Y2ScAlO6 (space group P2_1/c); vdW-DF3-opt2; m_e* 1.30 m_0
SiS2 (space group P2_1/c); rVV10 (remark: doubtful); m_e* 0.58 m_0
SrCF (space group C2/m); DFT (LDA); m_e* 0.79 m_0
GeI2 (space group R-3m), sheet, 2 layers; r2SCAN+rVV10; m_e* 0.23 m_0
GeBi2Se4 (space group R3m); r2SCAN+rVV10; m_e* 0.59 m_0
ordered W0.5Mo0.5O3 (space group Pm); rev-vdW-DF2 (remark: doubtful); m_e* 0.74 m_0
YAlO3 (space group Pmc2_1); vdW-DF; m_e* 0.91 m_0
RaGa2Br6 (space group R3), ultrathin sheet, thickness of 4 layers; r2SCAN+D3(BJ); m_e* 1.04 m_0
ordered Sr0.25Ca0.75ZnO2 (space group Pm); DFT-r2SCAN; m_e* 0.35 m_0
InSb3S6 (space group Cmc2_1); r2SCAN+D3(BJ) (remark: doubtful); m_e* 0.75 m_0
La2ScInO6 (space group P2_1/c); DFT (LDA); m_e* 0.57 m_0
tetragonal CaTiO3 (space group I4/mcm); DFT-r2SCAN (remark: doubtful); m_e* 0.88 m_0